a-InGaZnO4 with OH coverage of 6.9 nm⁻², C atom (in C2H5Ga; bonded to 2 H, C and Ga) of the adsorbed product of the step O-H* + O-GaEt2* → (O)2GaEt* + C2H6 (earlier: GaEt3 binds at O-H and loses Et as C2H6), coverage 0.86 × 10¹⁴ cm⁻² by PBEsol ΔSCF on r2SCAN+rVV10 geometries (remark: not checked against measurements; one small patch, and a learned potential made the glass; the surface is metastable, as it has a lower form; the product may have lower forms) → C 1s CLS relative to C bonded to 2 H, C and Ga in gas-phase TEGa -0.77 eV
gas-phase oxidative addition Ru(cod)(CO)2 + CH4 -> RuH(CH3)(cod)(CO)2 (cod = 1,5-cyclooctadiene), cod: 1,5-cyclooctadiene by r2SCAN-D4//ωB97X-D3(BJ) (remark: the same calculation in ωB97M-V missed its lab check on transition metals' reaction enthalpies) → ΔH of reaction at 298 K 8.1 kJ mol⁻¹
abstraction reaction CrO2Cl2 + SiCl3 → CrO2Cl + SiCl4 in the gas phase by ωB97X-D3(BJ) → ΔS of reaction at 1 bar and 298 K 1.6 J/(mol K), ΣZPE(products) − ΣZPE(reactants) -1.9 kJ mol⁻¹
TiN [Fm-3m, #225], (100) cleavage through a layer of substitutional Cl on N sites, Cl sheet, 2.79 per nm² or 1 per 4 primitive cells of the plane, charge-balanced cell, separation between atomic planes 2.12 Å apart, outermost atoms Ti and N on either side by RPBE on rescaled r2SCAN geometries (remark: not checked against measurements) → change in relaxed work of separation per Cl atom (bulk-to-surface segregation energy, negative if embrittling) -4.36 eV, relative change in relaxed work of separation with respect to the pure crystal -93.6 %, relaxed W_sep (total for the two surfaces) 0.131 J m-2
one Cl atom on unsupported pristine single-layer graphene by HSE06-D3(BJ) on r2SCAN+rVV10 geometries (remark: barely checked against measurements) → E_ads at the preferred site (vs. isolated atom, > 0 if bound) 0.68 eV, energy relative to ½ Cl2, at its deepest site 0.64 eV
reactant complex of the gas-phase protolysis Pt(MeCp)(CH3)Cl2 + HCl → Pt(MeCp)Cl3 + CH4, singlet state by ωB97X-D3(BJ) → length of the Pt–C bond that is cleaved in the reaction 2.06 Å, Mayer bond order of the Pt–C bond broken in the reaction 0.92, length of the H–Cl bond that is cleaved in the reaction 1.31 Å, Mayer bond order of the H–Cl bond broken in the reaction 0.88, Pt–Cl distance (bond formed in the reaction) 4.04 Å, Mayer bond order of the Pt–Cl bond formed in the reaction 0.04
wurtzite ZnO [P63mc, #186], Ga substituting for Zn complexed with an O-site vacancy, spin state with total moment 0 μB for defect charge +3 and 1 μB for defect charge +2, metastable form of the defect at charge +2 by r²SCAN (remark: one charge is never the lowest (negative U); the pair isn't bound at some charges) → mass-weighted displacement ΔQ between charge states +3 and +2 6.35 amu^½ Å, largest atom displacement on changing charge state, +3/+2 0.43 Å
TiB2 [P6/mmm, #191], Rh substituting for B by r²SCAN (remark: not checked against measurements; may not be converged with the cell's size) → heat of solution of rhodium (references: bulk Rh and bulk B) 5.79 eV
initially bare tetragonal SrTiO3(001), SrO-ended, after replacing 0.8 O per nm² by 2 F each, 1.21 nm² cell by r2SCAN+rVV10 → valence band maximum of the slab's upper half relative to vacuum -4.72 eV, conduction band minimum of the slab's upper half relative to vacuum -2.22 eV
adsorbate-free Al (111) facet, C atom (in C3NiO3; bonded to O and Ni; one of 3 alike) of the adsorbed product of the step Ni(CO)4 → Ni(CO)3* + CO*, coverage 0.91 × 10¹⁴ cm⁻² by PBEsol ΔSCF on r2SCAN+rVV10 geometries (remark: its lab check passed, but had no case like this; the product may have lower forms) → C 1s core-level binding energy relative to EF (calibrated against one experimental peak) 286.50 eV
Ni2Si [Pnma, #62], Si lattice sites left vacant at random, defect concentration 36% on the Si sublattice, 12.0 per 100 sites overall, FM starting configuration, frozen lattice, orientationally averaged by LDA + Kubo-Greenwood on PBEsol geometries (remark: the lattice partly rebuilt itself on relaxing; not fully relaxed) → residual electrical resistivity of the up-spin subband alone (initial moments taken as spin up) 200 μΩ·cm, residual resistivity ρ_↓ of the spin channel antiparallel to the initial magnetic moments 200 μΩ·cm
single Cr atom adsorbed on monolayer 1T-HfS2 by HSE06//r2SCAN+rVV10 (remark: the same calculation in r2SCAN+rVV10 missed its lab check on barriers; the program warned about an electronic state; may depend on the cell and k-mesh) → surface migration energy by the hopping mechanism, easiest direction 0.380 eV
clausthalite (PbSe), C substituting for Pb, using elemental reference phases for the atomic chemical potentials by HSE (remark: not checked against measurements) → defect formation enthalpy with the Fermi energy at midgap 5.15 eV, q minimizing the formation energy E_f(q) at EF = Eg/2 above the VBM 2 e, energy of formation for net charge +2 with the electron chemical potential at the VBM 4.43 eV
heterobilayer of parallel GaSe-type InS stacked on SnSe2 in the AbC BccB configuration, stacking written from the bottom layer up, anion sites capitalized, lattice mismatch fully accommodated by strain by optB86b-vdW (remark: not checked against measurements) → electrostatic potential step Δφ across the slab (vacuum above minus below) 5.4 mV, interlayer shear frequency ωS in the rigid-layer model 14.5 1/cm, layer-breathing phonon frequency with the layers treated as rigid 27.1 1/cm
Si dangling bond back-bonded to three Si atoms near the SiO2/Si(001) interface (model 3), 0.8 Å into the Si from interface 2, total charge 0, reaction: Si• + NH3 → Si-NH2 + H by HSE06 + transition-state theory with a kT/h prefactor (remark: one path at one site in one model; the bonds that change differ from those named; the released atom ends up bonded, not free; the products have a lower arrangement; not checked against measurements) → log10 of the ZPE-corrected reverse rate constant in s⁻¹ at 125 °C 4.9, log10 of the ZPE-corrected reverse rate constant in s⁻¹ at 400 °C 8.4
amorphous In-Zn oxide (In:Zn = 5:1), In atom (neighbours O at 2.04, 2.04 and 2.15 Å; nearest metal Zn at 3.13 Å; 2.71 Å from the defect) with the most spin in its sphere at an O vacancy holding one H (charge 0; as H on metal; the missing O was bonded to 4 In; nearest metals In at 1.8 Å, In at 2.4 Å, In at 2.7 Å, In at 2.7 Å and Zn at 3.4 Å) by LAK on r2SCAN geometries (remark: not checked against measurements; a learned potential made the glass; it may ionize in a larger cell; the isotropic part lacks core polarization; this form is never the stable one in HSE06) → ¹¹⁵In isotropic hyperfine coupling constant 3630 MHz, principal value of A(¹¹⁵In) with the smallest magnitude 3526 MHz, principal hyperfine parameter Aii of ¹¹⁵In (second largest in magnitude) 3528 MHz, largest-magnitude principal value of the ¹¹⁵In hyperfine tensor 3836 MHz
splitting of CH2C(N)NC* into CH2CN* + CN* on the mixed aluminum/ruthenium-terminated RuAl(110) surface by rev-vdW-DF2 → r(N···C) of the scissile bond in the transition structure 2.28 Å, transition-state imaginary-mode wavenumber with immobile slab atoms, sign dropped 196 1/cm, net Bader charge of the adsorbate at the transition state -1.54 e, ZPE(TS) − ZPE(reactant state) -0.11 eV
In2O3 in the amorphous phase, H atom (of a hydroxyl; nearest O at 0.974 and 2.34 Å; its O has In at 2.11 Å (which has 6 O), In at 2.20 Å (6 O), In at 2.33 Å (6 O)) at interstitial H (charge +1; as a hydroxyl; nearest metals In at 2.5 Å, In at 2.6 Å, In at 2.6 Å, In at 3.0 Å and In at 3.4 Å) by r²SCAN (remark: such values missed their lab check, which had only other elements; a learned potential made the glass) → ²H NMR quadrupolar coupling parameter C_Q 0.273 MHz, EFG asymmetry parameter η 0.04
deposition of ZrSi2(s) from ZrF4(g) and 2 Si2H6(g), releasing 2 SiF2(g) and 6 H2(g) by r2SCAN+rVV10//rev-vdW-DF2 (remark: this method missed its lab check, putting depositions too far uphill) → electronic energy of reaction 2.22 eV, ΔrG at 200 °C, pi = 1 bar for every gas -0.68 eV, ΔrG at 300 °C, pi = 1 bar for every gas -1.22 eV, ΔrG at 400 °C, pi = 1 bar for every gas -1.76 eV
amorphous In-Ga-Zn oxide (In:Ga:Zn = 2:1:2), Ga atom (bonded to 5 O; 3.69 Å from the defect) at interstitial H (charge +1; as a hydroxyl; nearest metals Ga at 2.4 Å, Zn at 2.4 Å, Ga at 2.9 Å, Zn at 3.0 Å and In at 3.3 Å) by r²SCAN (remark: such values missed their lab check; a learned potential made the glass) → quadrupole interaction constant C_Q of the ⁷¹Ga nucleus -19.0 MHz, EFG asymmetry parameter η 0.71
bare (111)-oriented Rh, band of the C-C stretch of CH bonded to two C and Rh (mixed with the skeletal bend at Rh bonded to two C and 9 Rh; the lower in wavenumber of 2 such; one mode per cell) at the reacting site before the step C5H5* + H* → CpH (earlier: CpH dissociates at a bond to H), lateral cell size 1.0 nm² by rev-vdW-DF2 → bond length averaged over the stretching bonds 1.472 Å
the reaction cyclo[C(CHCH)CCCHCH]* → CHCHCCHCHCC* on Al-terminated NiAl(100) by optB88-vdW//rev-vdW-DF2 (remark: not checked against measurements) → reaction energy at infinite separation of the adsorbed species 0.40 eV
amorphous SiBCN with 8% H (modelled as Si28B24N54C8H10), reaction Si-N + CH3OH → Si-OCH3 + H-N of one molecule with one Si-N bond, at one 1.78 Å bond picked as typical, with the attacked Si bonded to 4 N, and the leaving N to 3 Si at angles of 111° and 122° to the bond by r2SCAN+rVV10 (remark: the glass is a bond-switching model; other bonds change too; this glass's gap and easiest reactions may be those of defects) → zero-point energy correction to the transition-state energy relative to the free gas and the empty glass 0.03 eV
RhAl [Pm-3m, #221], Ar at an interstitial site, in a 1 bar argon atmosphere, barring compound formation by PBEsol on rescaled r2SCAN geometries (remark: not checked against measurements; the small cell strains the interstitial, raising its energy) → log₁₀ solubility of Ar (Ar/host atomic ratio) at 100 °C -176.8, log₁₀ solubility of Ar (Ar/host atomic ratio) at 400 °C -100.8, log₁₀ solubility of Ar (Ar/host atomic ratio) at 800 °C -65.6